Compound & Space group & System & Functional & Remark & Result & expt. \\
\hline
monoclinic Pt2GeSi(010) surface & No. 11 & 3.7 Å film & GGA-PBE & - & mean distance to the nearest neighbour 2.469 Å; distance between the film's outermost nuclei 2.991 Å; shortest distance between two atoms 2.436 Å & - \\
hexagonal Ru3Ga(0001) surface & No. 194 & 4.4 Å film & BLYP & doubtful: it includes the strain energy of another functional's geometry & surface energy 1.05 J/m² & - \\
InBi & P4/nmm & (001) surface, 4.9 Å film & PET-OMAD-S (machine-learned potential) & - & surface energy 0.25 J/m² & - \\
In2Bi & P-6m2 & (11-20) surface, 10.9 Å film & r²SCAN & - & density of states within about 0.2 eV of the Fermi level 0.442 states/eV per atom & - \\
GaPO4 & I-4 & (100) surface, 9.9 Å film & HSE & - & ionization energy 9.76 eV & - \\
monoclinic Ga2AlN2P & No. 8 & Sn substitutional on P (SnP) (site 1 of 2), 1 in 6 & PET-OMat-S (machine-learned potential) & - & substitution energy 2.90 eV & - \\
rhombohedral GaAlO3(0001) surface & No. 148 & 4.5 Å film & PBE+D4 & doubtful: it includes the strain energy of another functional's geometry & surface energy 1.44 J/m² & - \\
GaAlN2 & P3m1 & (11-20) surface, 4.7 Å film & HSE06@PBE & - & ionization energy 6.33 eV & - \\
monoclinic BiSbSeTe2(010) surface & No. 8 & 6.4 Å film & TPSS & - & electron affinity 4.59 eV & - \\
CuPt-ordered InGaAs2 & R3m & (11-20) surface, 6.2 Å film & GGA-PBE & - & surface energy 0.50 J/m² & - \\
monoclinic Hf2ZrSe6 & No. 12 & free-standing 2D crystal, 1 layer & PET-MAD-S 1.6+D3(BJ) (machine-learned potential) & - & formation energy -1.47 eV per atom & - \\
orthorhombic Sc3InN4 & No. 47 & - & r²SCAN & - & formation energy -1.62 eV per atom & - \\
orthorhombic Ga2NP(100) surface & No. 31 & 3.5 Å film & PW91 & - & electron affinity 2.75 eV & - \\
monoclinic Ag2PdO2 & No. 12 & Bi substitutional on Pd (BiPd), 1 in 7 & GGA-PBE & - & substitution energy -0.24 eV & - \\
orthorhombic Re2RuPtSi2(100) surface & No. 31 & 7.9 Å film & GGA-PBEsol & - & surface energy 2.75 J/m² & - \\
monoclinic YLuTa2O8 & No. 5 & neutral O interstitial (O_i), 24-atom cell, from the pure elements & GGA-PBE & - & formation energy 1.53 eV & - \\
rhombohedral AsSbSTe2 & No. 160 & Se substitutional on S (SeS), 1 in 7 & optB86b-vdW & - & theoretical gap between filled and empty levels 0.000 eV & - \\
monoclinic K6Cl5Br & No. 10 & - & MACE-MPA-0 (machine-learned potential) & - & bulk modulus 16 GPa & - \\
BaSi2 & - & (11-20) film, about 10 Å thick, with Sc for the outermost Ba & GGA-PBEsol & - & work function 4.68 eV & - \\
cubic Si3P4 & No. 220 & neutral Si vacancy defect (VSi), 28-atom cell, Si-rich & GGA-PBEsol & doubtful: it includes the strain energy of another functional's geometry & formation energy 0.61 eV & - \\
L12 AuCu3(111) surface & - & 8.6 Å film & GGA-PBE & - & work function 4.90 eV & - \\
rock-salt calcium selenide & - & Bi substitutional on Ca (BiCa), 1 in 16 & r²SCAN & doubtful: the moment doesn't fit the electron count, so bands are partly filled on this k-mesh & net spin moment of the cell 0.775 μB; largest spin moment on one atom 0.278 μB & - \\
C54 titanium disilicide(100) surface & No. 70 & 7.2 Å film & GGA-PBE & - & work function 3.89 eV & TiSi2 (Fddd): work function 3.95 eV \\
PtPdSi2 & Pmn21 & - & PET-OMat-S (machine-learned potential) & - & volume 15.2 Å³ per atom & - \\
wurtzite indium antimonide(11-20) surface & No. 186 & 4.7 Å film & GGA-PBE & - & mean distance to the nearest neighbour 2.820 Å; distance between the film's outermost nuclei 2.947 Å; shortest distance between two atoms 2.820 Å & - \\
rhombohedral La2IrAgSb2(11-20) surface & No. 160 & 4.7 Å film & GGA-PBE & - & ionization energy 3.36 eV & - \\
HfTaCN & R3m & neutral N vacancy, 28-atom cell & r²SCAN & - & mean outward shift of the defect site's first shell of neighbours 0.031 Å; largest shift of a host atom 0.042 Å & - \\
Zr2TaC2N & I4/mmm & (001) surface, 6.8 Å film & r²SCAN & - & surface energy 1.73 J/m² & - \\
tetragonal IrPtO4(100) surface & No. 113 & 9.1 Å film & GGA-PBE & - & surface energy 1.37 J/m² & - \\
orthorhombic Y4O4TeSe & No. 65 & - & LDA & doubtful: it includes the strain energy of another functional's geometry & formation energy -3.30 eV per atom & - \\
monoclinic PtNi3(110) surface & No. 12 & 8.8 Å film & r²SCAN & - & magnetic moment 0.75 μB per atom & - \\
tetragonal Ta5Ge3 & No. 140 & As substitutional on Ge (AsGe) (10-fold site), 8.33% As & r²SCAN & - & lattice constant a 6.626 Å; lattice constant c 12.04 Å; mean distance from the doped site to its 10 nearest neighbours 2.799 Å; change in volume per atom -0.076 % & - \\